With r2SCAN, we obtain for a Ga atom (with a share of the trapped electrons; neighbours O at 1.90, 1.92 and 1.94 Å; nearest metal Zn at 2.59 Å; 3.98 Å from the defect) at an O vacancy holding one H (charge -1; as H on metal; the missing O was bonded to 1 In, 2 Ga and 1 Zn; nearest metals Ga at 1.8 Å, Ga at 2.1 Å, In at 2.3 Å, Zn at 2.4 Å and In at 3.7 Å) in amorphous InGaZnO4 (remark: such values missed their lab check; a learned potential made the glass; metals trap two of the electrons, and in HSE06 such forms are almost never as stable as charge +1) a ⁷¹Ga C_Q of 10.5 MHz and an asymmetry parameter of the nuclear quadrupole interaction of 0.34.